Formula & Space group & Functional & Remark & E$_f$ [eV per atom] \\
\hline
Au$_3$Mg$_2$SnSr$_3$ & Amm2 & MACE-MPA-0 (machine-learned potential) & - & -0.66 \\
Ag$_3$GeSi$_2$Y$_3$ & P-62m & PBEsol & - & -0.70 \\
Ca5Ga & P4/mmm & vdW-DF3-opt2 & doubtful: it includes the strain energy of another functional's geometry & -0.16 \\
Cd$_2$Cu$_3$Si & P6$_3$/mmc & r2SCAN & - & -0.01 \\
MgV5Ru6 & Immm & r2SCAN+rVV10 & doubtful: it includes the strain energy of another functional's geometry & -0.31 \\
Ag2HgGeSe3Te & Cm & MS0 & doubtful: it includes the strain energy of another functional's geometry & -0.17 \\
AlIr$_2$SbTa$_2$ & I-42d & r2SCAN & - & -0.71 \\
ClO$_2$SbSr & P2$_1$/m & r2SCAN+rVV10 & - & -2.33 \\
Ge$_2$SiSn$_3$ & Cm & mBEEF & doubtful: it includes the strain energy of another functional's geometry & 0.08 \\
Ga$_2$GeSn$_3$Y$_4$ & Cm & HSE06 & - & -0.71 \\
InSb$_2$Zn$_2$ & P-3m1 & HSE06 & doubtful: it includes the strain energy of another functional's geometry & -0.05 \\
As$_3$MgP & Pc & PBEsol & - & -0.20 \\
AlCu$_8$Ga$_3$Nb$_4$ & I4/mmm & r2SCAN & - & -0.07 \\
HfZr7S4 & Cm & r2SCAN & - & -1.23 \\
Mo$_5$NbTa$_4$ & P4/mmm & PBEsol & - & -0.18 \\
HfS$_4$Zr & Cm & rev-vdW-DF2 & - & -1.71 \\
Mo$_2$RhV$_3$ & P4/mmm & SG4 & doubtful: it includes the strain energy of another functional's geometry & -0.19 \\
CrCu$_2$Ti$_6$V$_6$ & Fmmm & optPBE-vdW & doubtful: it includes the strain energy of another functional's geometry & -0.02 \\
CdMg$_2$O$_5$Zn$_2$ & C2 & SCAN & doubtful: it includes the strain energy of another functional's geometry & -2.07 \\
CaIrRuSi$_2$ & I-4m2 & PET-OMat-S (machine-learned potential) & - & -0.84 \\
CuGaTi & P-62m & PET-OMat-S (machine-learned potential) & - & -0.27 \\
SnWMoSe6 & Cm & SOGGA & doubtful: it includes the strain energy of another functional's geometry & -0.37 \\
Hf$_2$N$_3$V & P-3m1 & SevenNet-l3i5 (machine-learned potential) & - & -1.50 \\
CdHg$_4$SeTe$_4$ & Imm2 & PET-OMAD-S+D3(BJ) (machine-learned potential) & - & -0.10 \\